DFT results

[r2SCAN] AuAl2 [Fm-3m, cubic], one P atom captured by the Al monovacancy, P with 4 Au and 6 Al neighbors: minimum P-Au distance = 2.58 Å, minimum P-Al distance = 3.06 Å, off-centre distance of phosphorus from the closest ideal aluminum site (vacated) = 0.00 Å
[DD-r2SCAN] bixbyite Y2O3, Co_Y, Y site with 6 O ligands, mean bond length 2.28 Å, net spin moment 3 μB when the charge is -1 and 2 μB when it is -2, metastable geometry at charge -1 (remark: a lower electronic state was found; one vibration describes it poorly; such values missed their lab check): Huang–Rhys factor for lattice relaxation after the charge-state change -2 → -1, evaluated in charge state -1 = 64, effective phonon energy ħΩ in charge state -1, along the -1/-2 configuration coordinate = 22 meV, Huang–Rhys factor for lattice relaxation after the charge-state change -1 → -2, evaluated in charge state -2 = 67, effective phonon energy ħΩ in charge state -2, along the -1/-2 configuration coordinate = 21 meV